Computed values

orthorhombic Au2 Hf1 Pt1 Sr1 in Pmmm, no. 47; r2SCAN meta-GGA; total magnetic moment per atom 0.00 Bohr magnetons per atom
monoclinic Bi3 Ni1 O6 in P21/c, no. 14; r2SCAN+U+rVV10; total magnetic moment per atom 0.10 Bohr magnetons per atom
monoclinic Bi1 Sc1 Te3 in C2/m, no. 12; r2SCAN+rVV10; total magnetic moment per atom 0.00 Bohr magnetons per atom
V9InSn2 in Cmcm; r2SCAN meta-GGA; total magnetic moment per atom 0.00 Bohr magnetons per atom
tetragonal ordered MnRh2Sn0.5Ge0.5 in P4/mmm, no. 123; r2SCAN meta-GGA; total magnetic moment per atom 1.26 Bohr magnetons per atom
tetragonal Co1 O6 Sn1 W1 in P42nm, no. 102; r2SCAN+U+rVV10; total magnetic moment per atom 0.00 Bohr magnetons per atom
monoclinic Cu2 S4 Zn3 in Cm, no. 8; r2SCAN+rVV10; total magnetic moment per atom 0.00 Bohr magnetons per atom
orthorhombic Be1 O5 Si2 in Aem2, no. 39; r2SCAN+rVV10; total magnetic moment per atom 0.00 Bohr magnetons per atom
Si3PCl in C2/m; r2SCAN+rVV10; total magnetic moment per atom 0.00 Bohr magnetons per atom
monoclinic N4 Nb2 Ni1 in P2/c, no. 13; r2SCAN meta-GGA; total magnetic moment per atom 0.00 Bohr magnetons per atom
orthorhombic Al1 Rh1 Sr1 in Pnma, no. 62; r2SCAN meta-GGA; total magnetic moment per atom 0.00 Bohr magnetons per atom
MnGaAlTe3Se in Pmn21; r2SCAN+rVV10; total magnetic moment per atom 0.00 Bohr magnetons per atom